argutite (germanium dioxide), vacant oxygen site (VO), spin state with total moment 0 μB for defect charge +2 and 1 μB for defect charge +1 by DD-r²SCAN (remark: one charge is never the lowest (negative U); from an extrapolated curve; such barriers missed their lab check, and real ones can be far lower) -> ΔE$_b$ for electron capture, q = +2 (classical, from potential energy curves along the configuration coordinate) 0.02 eV, activation barrier for capture of an electron at charge +2, Marcus model 0.01 eV, Marcus-theory energy barrier to hole capture, initial charge +1 0.73 eV
4H-silicon carbide, vacancy–oxygen complex (VC–OC), hk configuration on C sites, total magnetic moment 1 μ_B for q = +3 and 0 μ_B for q = +2 by HISS (remark: one charge is never the lowest (negative U); the pair isn't bound at some charges; such barriers missed their lab check, and real ones can be far lower) -> classical hole capture barrier at charge +2 from the configuration coordinate diagram 0.00 eV, Marcus-theory energy barrier to hole capture, initial charge +2 0.00 eV
monoclinic ZrO2 (space group P21/c), As on Zr's site, net spin 1 μB at charge -2 and 0 μB at charge -3 by HISS (remark: one charge is never the lowest (negative U); the same atoms are lower as another defect; a lower electronic state was found; such barriers missed their lab check, and real ones can be far lower) -> ΔE$_b$ for electron capture, q = -2 (classical, from potential energy curves along the configuration coordinate) 0.12 eV, activation barrier for capture of an electron at charge -2, Marcus model 0.11 eV
bixbyite In2O3 (space group Ia-3), Ga on In's site next to a vacancy of In, on the In site with 6 O neighbours at a mean 2.19 Å and the In site with 6 O neighbours at a mean 2.19 Å, net spin 1 μB at charge -2 and 0 μB at charge -3, in a metastable form at charge -3 by HSE (remark: one charge is never the lowest (negative U); the carrier changes its orbital on the way; the host also self-traps holes; from an extrapolated curve; such barriers missed their lab check, and real ones can be far lower) -> classical hole capture barrier at charge -3 from the configuration coordinate diagram 0.25 eV
rutile tin dioxide (space group P4$_2$/mnm), sulfur at the oxygen position (SO), spin-polarized, total moment 0 μB at charge state +6 and 1 μB at charge state +5, not the lowest-energy structure but a metastable one at charge state +5 by HSE (remark: it has rearranged away from the named sites; one charge is never the lowest (negative U); the same atoms are lower as another defect; an unsure charge correction; one vibration describes it poorly; such barriers missed their lab check, and real ones can be far lower) -> classical hole capture barrier at charge +5 from the configuration coordinate diagram 0.19 eV
rutile titanium dioxide (space group P4$_2$/mnm), platinum at the titanium position (PtTi), spin state with total moment 0 μB for defect charge 0 and 1 μB for defect charge -1 by HISS (remark: depends on the cell's size; from an extrapolated curve; such barriers missed their lab check, and real ones can be far lower) -> ΔE$_b$ for electron capture, q = 0 (classical, from potential energy curves along the configuration coordinate) 0.00 eV, activation barrier for capture of an electron at charge 0, Marcus model 0.02 eV
wurtzite AlN (space group P63mc), Mg on Al's site next to a vacancy of Al, net spin 2 μB at charge 0 and 3 μB at charge -1 by DD-r²SCAN (remark: the spin is unsure; may be a broken-symmetry spin state; the carrier changes its orbital on the way; such barriers missed their lab check, and real ones can be far lower) -> classical hole capture barrier at charge -1 from the configuration coordinate diagram 0.73 eV, Marcus-theory energy barrier to hole capture, initial charge -1 0.90 eV
gallium arsenide, rhodium at the gallium position (RhGa), spin state with total moment 2 μB for defect charge 0 and 3 μB for defect charge -1 by r²SCAN (remark: the spin is unsure; the carrier changes its orbital on the way; from an extrapolated curve; such barriers missed their lab check, and real ones can be far lower) -> classical hole capture barrier at charge -1 from the configuration coordinate diagram 0.51 eV